First-principles data

formula; system; theory; smallest Sn-Sn separation within the cluster [Å]; closest contact with a surface Se atom [Å]; q_B(cluster) [e]; μ_spin(cluster), Hirshfeld [μB]; adhesion energy from a single-point free-cluster reference at the supported geometry (positive if bound) [eV]
Sn_2/1T-PtSe2 (monolayer); lowest flat-lying form; r²SCAN+rVV10; 2.88; 2.65; 0.60; 0.5; 1.83